Calculated properties

Compound	Case	Method	Largest force drawing Ga back toward the surface [eV/Å]	Vertical distance risen by Ga at the point of strongest force [angstrom]	θ_exit (from the surface normal, as the Ga comes clear) [deg]	Lateral kinetic energy of the Ga atom as it clears the surface [eV]	Kinetic energy of the substrate when Ga clears the surface [eV]	Maximum atomic displacement in the slab as the Ga atom clears the surface [angstrom]
clean GaSb(110) surface	recoil ejection of Ga from the surface, Ga atom 0.77 Å below the topmost atom, with 3 Ga-Sb bonds to the surface, 5.505 eV recoil along the outward surface normal, 1.58 nm² cell, 0 K, single trajectory	r2SCAN molecular dynamics	2.02	0.92	6	0.01	0.17	0.81